Calculated properties

Task: estimate the rev-vdW-DF2 result for ScI adsorbed on (111)-oriented, Al/Sc-terminated Al3Sc after predeposition of 13.8 Al atoms per nm² (in-plane cell area 1.16 nm²).
Answer: shortest adsorbate-to-substrate Sc–Al bond distance 2.73 Å, shortest adsorbate-to-substrate I–Al bond distance 3.12 Å and d(Sc–I) in the adsorbate 2.77 Å